First-principles data

r2SCAN meta-GGA run on AgAsO3 (space group R-3) finished: electron DOS effective mass = 0.28 m0, CB effective density of states at 300 K = 3.8e+18 per cm³, splitting between the lowest and second-lowest conduction bands = 3.63 eV, effective mass of holes = 1.8 m0, density of states effective mass of holes = 7.9 m0, effective DOS N_v (T = 300 K) = 5.6e+20 per cm³
r2SCAN meta-GGA run on HfTaMn (space group Imma) finished: abs(m_spin) on Hf (SOC) = 0.38 μB, abs(m_spin) on Ta (SOC) = 0.41 μB, abs(m_spin) on Mn (SOC) = 2.10 μB, total spin magnetization with SOC = 0.71 μB per formula unit
r2SCAN meta-GGA run on La2Rh3As (space group R-3m) finished: B_0 = 132 GPa
r2SCAN+rVV10 run on Ba4Ge2Te5Se3 (space group P1) finished: hole mass 4° off the a-axis = 0.23 m0, hole mass 4° off the (010) normal = 1.4 m0, valence-band hole effective mass at an angle of 3° to c = 1.8 m0
r2SCAN meta-GGA run on Sr2Ir3AuGa4 (space group P-4m2) (remark: metallic, and in good metals electrons carry most of the heat) finished: K/G = 4.19, speed of sound (longitudinal) = 3.74 km s⁻¹, shear sound velocity = 1.59 km s⁻¹, mean sound velocity v_m = 1.80 km s⁻¹, Debye temp. = 199 K, minimum phonon thermal conductivity = 0.53 W m-1 K-1
r2SCAN+U run on Cs2MnP2O7 (space group Pnma) finished: K/G = 2.23, speed of sound (longitudinal) = 3.78 km s⁻¹, shear sound velocity = 2.00 km s⁻¹, mean sound velocity v_m = 2.24 km s⁻¹, Debye temp. = 253 K, minimum phonon thermal conductivity = 0.63 W m-1 K-1
r2SCAN meta-GGA run on FeNi4Rh (space group P6/mmm) finished: plasma energy ħω_p = 4.58 eV, RMS Fermi velocity = 3.76 ×10⁵ m/s, product of resistivity and mean free path = 11.3 ×10⁻¹⁶ Ω m², minimum plasma energy ħω_p = 4.32 eV, maximum plasma frequency = 5.04 eV, electrical resistivity times electron mean free path (ρ·λ) for transport along the best axis = 10.3 ×10⁻¹⁶ Ω m²
r2SCAN+rVV10 run on LaY5Sb6 (space group C2/m) finished: computed energy gap including spin-orbit interaction = 0.00 eV
r2SCAN+rVV10 run on Cs2NbSCl5 (space group I4mm) finished: electron DOS effective mass = 3.1 m0, CB effective density of states at 300 K = 1.4e+20 per cm³, splitting between the lowest and second-lowest conduction bands = 0.59 eV, effective mass of holes = 2.6 m0, density of states effective mass of holes = 5.6 m0, effective DOS N_v (T = 300 K) = 3.4e+20 per cm³
r2SCAN meta-GGA run on CoInNbS3 (space group P21/m) finished: (ρλ)_max (worst transport axis) = 707 ×10⁻¹⁶ Ω m²
r2SCAN meta-GGA run on Sc3RuPd2Ga3 (space group P-62m) finished: average interband dielectric loss factor ε″ over the 800–2500 nm band = 34
r2SCAN+rVV10 run on CsCu2I2Br (space group P21/m) finished: number of 5p electrons per cesium atom in filled states = 6.0, occupied Cs 5p band center relative to the valence band maximum = -8.51 eV, number of 3d electrons per copper atom in filled states = 9.9, occupied Cu 3d band center relative to the valence band maximum = -1.28 eV, number of 5p electrons per iodine atom in filled states = 5.6, occupied I 5p band center relative to the valence band maximum = -2.68 eV
r2SCAN meta-GGA run on TaCo2Ni (space group P4/mmm) finished: mean atomic volume = 11.8 Å³/atom
r2SCAN meta-GGA run on In2AsSe (space group R-3m) finished: In-5s N(E_F) per eV per In atom = 0.15, In-5p N(E_F) per eV per In atom = 0.094, As-4s N(E_F) per eV per As atom = 0.012, As-4p N(E_F) per eV per As atom = 0.14, Se-4p N(E_F) per eV per Se atom = 0.099
r2SCAN meta-GGA run on LaYNi2 (space group Amm2) (remark: metallic, and in good metals electrons carry most of the heat) finished: K/G = 3.47, speed of sound (longitudinal) = 3.71 km s⁻¹, shear sound velocity = 1.69 km s⁻¹, mean sound velocity v_m = 1.91 km s⁻¹, Debye temp. = 205 K, minimum phonon thermal conductivity = 0.51 W m-1 K-1
r2SCAN meta-GGA run on Mg2Pd8As (space group Immm) finished: ε_2^inter(3 eV) = 10, ε_2^inter(5 eV) = 5.3
r2SCAN+rVV10 run on K2YUS4 (space group P2/m) finished: formation enthalpy = -1.98 eV atom⁻¹
r2SCAN meta-GGA run on Tm2Cr2C3 (space group C2/m) finished: elastic stiffness C46 = 18.7 GPa
r2SCAN meta-GGA run on Ag6TeO6 (space group R-3) finished: B_0 = 69 GPa
r2SCAN meta-GGA run on Li2RuTeO6 (space group Pnn2) finished: main component V_zz of the EFG tensor at Ru = 17.9 ×10²¹ V/m², EFG asymmetry parameter η at the Ru site = 0.33, size of the Ru NMR quadrupolar coupling C_Q = 199 MHz, frequency of the uppermost Ru NQR line = 58.5 MHz, main component V_zz of the EFG tensor at Te = 5.18 ×10²¹ V/m², EFG asymmetry parameter η at the Te site = 0.89
r2SCAN+rVV10 run on Bi(SH)S (space group Pnma) finished: energy above the convex hull = 0.0 meV atom⁻¹, cohesive energy = 3.12 eV atom⁻¹, mass density = 5.42 g/cc, formation enthalpy with spin-orbit coupling = -0.283 eV atom⁻¹
r2SCAN meta-GGA run on Mg2NiGa2 (space group C2/m) finished: L* (CIELAB colour) = 80, redness (a*) = 4, b* (CIELAB color) = 2, CIELAB chroma = 5
r2SCAN+rVV10 run on CsLiZnCl4 (space group P21/m) finished: formation enthalpy = -1.91 eV atom⁻¹
r2SCAN meta-GGA run on Ni2SnAs (space group Pmmn) finished: formation enthalpy = -0.28 eV atom⁻¹
r2SCAN meta-GGA run on CaRh2GaSn (space group P4/nmm) finished: mean atomic volume = 19.7 Å³/atom
r2SCAN meta-GGA run on CaCoSi2 (space group Cmcm) finished: Fermi-level density of states = 0.35 per eV per atom
r2SCAN meta-GGA run on Sc2PdAl6 (space group P-3m1) finished: Fermi-level density of states = 0.46 per eV per atom
r2SCAN meta-GGA run on Ir4Zn (space group I4/m) finished: minimum Ir–Zn interatomic distance = 2.67 Å
r2SCAN+rVV10 run on Cs3InAs2 (space group Ibam) finished: Bader volume averaged over Cs sites = 40.9 Å^3, Bader volume averaged over In sites = 22.5 Å^3, Bader volume averaged over As sites = 43.9 Å^3
r2SCAN shifted to the HSE06 gap run on SrLa2O4 (space group Pnma) finished: threshold energy for direct absorption of 1 per micrometer = 5.13 eV, computed optical absorption onset relative to E_g = 0.42 eV, threshold energy for direct absorption of 10 per micrometer = 5.57 eV, α_dir(589 nm) = 0.00 per μm, limiting efficiency of a 0.5-micrometre-thick solar cell based on the direct absorption spectrum = 0.0 %
r2SCAN meta-GGA run on BaAg2Zn3 (space group C2/m) finished: plasma energy ħω_p = 4.11 eV, RMS Fermi velocity = 5.91 ×10⁵ m/s, product of resistivity and mean free path = 19.1 ×10⁻¹⁶ Ω m², minimum plasma energy ħω_p = 2.11 eV, maximum plasma frequency = 5.05 eV, electrical resistivity times electron mean free path (ρ·λ) for transport along the best axis = 13.3 ×10⁻¹⁶ Ω m²
r2SCAN meta-GGA run on MnGeO (space group Pmn21) finished: number of 3d electrons per manganese atom in filled states = 5.3, occupied Mn 3d band center relative to the Fermi level = -3.14 eV, number of 4s electrons per germanium atom in filled states = 1.5, occupied Ge 4s band center relative to the Fermi level = -7.89 eV, number of 4p electrons per germanium atom in filled states = 2.4, occupied Ge 4p band center relative to the Fermi level = -3.48 eV